We ran HSE06-D3(BJ)//r2SCAN+rVV10 on the reaction MoO2Cl2 → MoO2Cl* + Cl* at a full inhibitor layer of (dimethylamino)trimethylsilane (bound by SiMe3(NMe2) → SiC3H9* + C2H6N*; 0.8 per nm²) on bare amorphous HfO2 (1.19 nm² cell) (remark: not checked against measurements; one patch of a glass that a learned potential made) and found that its reaction energy (from the separated reactants to the adsorbed products) is -1.71 eV.
We ran rev-vdW-DF2 on the reaction Mo(Cp)* → Mo* + (Cp)* on Mo(321) (remark: this method puts whole depositions too far uphill) and found that its reaction energy (each species adsorbed separately) is -0.15 eV.
When the reaction RuCp2 → C10H9Ru* + H* (by C-H scission; RuCp2 = bis(cyclopentadienyl)ruthenium) at a full inhibitor layer of ethanol (bound by EtOH → C2H5O* + ½ H2; 5.7 per nm²), less one molecule per cell, on Ru(0001) (clean surface) (in-plane cell area 1.57 nm²) is calculated with optB88-vdW//r2SCAN+rVV10 (remark: not checked against measurements; the inhibitors move aside, over an unknown barrier), the reaction energy (from the separated reactants to the adsorbed products) is -0.13 eV.
When the reaction O-H* + O-SiH2(NEt2)* → (O)2SiH2* + HNEt2 (later ligand exchange; following O-H* + SiH2(NEt2)2 → O-SiH2(NEt2)* + HNEt2; the grafted Si is bonded to one O of the surface) on a-InGaZnO$_4$ surface, OH coverage 6.9 nm⁻² (in-plane supercell area 1.16 nm²) is calculated with RPBE//r2SCAN+rVV10 (remark: not checked against measurements; one patch of a glass that a learned potential made), the reaction energy (to the separated products, at the best site found) is -0.67 eV.
When the reaction Ni(cyclo[CCHCHCHCH])* → Ni* + cyclo[CCHCHCHCH]* on Ni/Si-terminated NiSi(111) is calculated with rev-vdW-DF2 (remark: this method puts whole depositions too far uphill), the reaction energy (each species adsorbed separately) is 0.21 eV.
We ran HSE06-D3(BJ)//r2SCAN+rVV10 on the reaction O-H* + HfCp(NMe2)3 → O-Hf(NMe2)3* + CpH (HfCp(NMe2)3 = (cyclopentadienyl)tris(dimethylamido)hafnium) on methylated amorphous SiO2 (a model of SiOCH), with 2.8 Si-CH3 and 1.4 OH per nm² (1.45 nm² cell) (remark: not checked against measurements; one patch of a glass that a learned potential made; the gaseous product is hardly bound there; the slab may have a lower form) and found that its reaction energy (from the separated reactants to the adsorbed products) is -0.56 eV.
We ran optB88-vdW//rev-vdW-DF2 on the reaction Ti(CH3CH(CH2)CH3)(N(CH3)2)2Cl* → Ti(CH3C(CH2)CH3)(N(CH3)2)2Cl* + H* on Al-terminated γ-TiAl(110) (remark: this method puts whole depositions too far uphill) and found that its reaction energy (each species adsorbed separately) is 0.08 eV.
We ran RPBE//rev-vdW-DF2 on the reaction AlHCl2* → AlCl2* + H* on Al/Ni-terminated NiAl(110) (remark: this method puts whole depositions too far uphill) and found that its reaction energy (each species adsorbed separately) is -0.13 eV.
We ran optB88-vdW//rev-vdW-DF2 on the surface reaction WO(ads) → W(ads) + O(ads) on W(110) (remark: this method puts whole depositions too far uphill) and found that its reaction energy (each species adsorbed separately) is -0.51 eV.
We ran r2SCAN+rVV10//rev-vdW-DF2 on the elementary step Al(CH$_3$)$_2$Cl* + RhCl(CO)$_2$* → Al(CH$_3$)$_2$Cl$_2$* + Rh(CO)$_2$* on Al/Rh-terminated RhAl(110) (remark: this method puts whole depositions too far uphill) and found that its reaction energy (each species adsorbed separately) is -0.25 eV.
When the step in which adsorbed Ir(CH$_2$CHCH$_2$)(CO)$_3$ and adsorbed H react to give adsorbed Ir(CO)$_3$ and adsorbed CH$_3$CHCH$_2$ on Ir(211) is calculated with optB88-vdW//rev-vdW-DF2 (remark: this method puts whole depositions too far uphill), the reaction energy (each species adsorbed separately) is -1.72 eV.
We ran rev-vdW-DF2//r2SCAN+rVV10 on the reaction Ru(EtCp)(NC4H4) → C11H12NRu* + H* (by C-H scission; Ru(EtCp)(NC4H4) = (ethylcyclopentadienyl)(pyrrolyl)ruthenium) on bare TiSi$_2$ (C54) (001) (in-plane cell area 1.57 nm²) (remark: not checked against measurements; its electronic state is in doubt; other bonds change too; the slab has a lower form) and found that its reaction energy (from the separated reactants to the adsorbed products) is -3.62 eV.